DFT results

diamond cubic silicon, substitutional Au next to substitutional Se, charge 0, spin 1/2, about Cs symmetry, nucleus: Au with 3 Si at 2.35 to 2.37 Å and 1 Se at 2.76 Å, part of the defect and with the most spin by r2SCAN on HSE06 geometries (remark: transition-metal guests' couplings missed their lab check; sensitive to the k-mesh; the orbital term is left out, and may be large) → A_iso(¹⁹⁷Au) -46.5 MHz, b(¹⁹⁷Au) (A_∥ = A_iso + 2b) 19.8 MHz